Computed values

When KGaSnS4 (cubic, Pa-3) is measured, the band gap is 2.1 eV. When KGaSnS4 (I-4) is calculated with WC, the theoretical minimum direct band gap is 2.434 eV.
We ran GW (G0W0 from PBEsol) on TiSi (Cmmm) and found that its average DOS within approximately ±0.2 eV of the Fermi level is 0.539 states/eV per atom and its average band velocity magnitude at E_F is 4.580 10⁵ m/s.
We ran AM05 on Zr6SiSb2 (P-62m) and found that its average DOS within approximately ±0.2 eV of the Fermi level is 0.453 states/eV per atom.
We ran DD-RSH-CAM on PSF3 (Pmn21) (P = 8 GPa) and found that its theoretical E_g is 8.31 eV.
We ran GAM on ScCsSe2O8 (P-3m1) (remark: doubtful) and found that its hole effective mass (harmonic mean over directions) is 3.461 m_0.
We ran GGA-PBEsol on MgMn4S3Se2 (R3m) (remark: not the ground state) and found that its S-wave velocity of the polycrystalline material is 1.968 km s⁻¹ and its Debye temperature from elastic constants is 232.9 K.
When GaAl3P3As (R3m) is calculated with MACE-MPA-0 (machine-learned potential), the G_Hill is 42.69 GPa, the Hill Young's modulus E_H is 110.6 GPa, the elastic tensor component C11 is 157.0 GPa, the elastic tensor component C12 is 61.57 GPa, the elastic tensor component C13 is 51.26 GPa and the elastic tensor component C33 is 167.8 GPa.
We ran GGA-PBEsol on Mn3Fe2Co2 (Fmmm) (at 1.5 GPa) and found that its volume per atom is 10.6 Å^3/atom.
We ran GGA-PBEsol on CdZn3O4 (R-3m) (ε_biax = -2% in the (0001) plane) (remark: doubtful: the gap is so narrow that the bands may be inverted) and found that its hole effective mass (harmonic mean over directions) is 0.804 m_0.
We ran HSE06 on V5W3Pd4 (Imm2) and found that its theoretical E_g is 0.00 eV.
When Sr6AsP2At3 (C2/c) is calculated with PET-MAD-S 1.6 (machine-learned potential), the incompressibility is 26 GPa.
When CdZn5Se4Te2 (P31m) (ε_biax = -1.6% in the (0001) plane) is calculated with PET-MAD-S 1.6+D3(BJ) (machine-learned potential), the volume per atom is 24.6 Å^3/atom.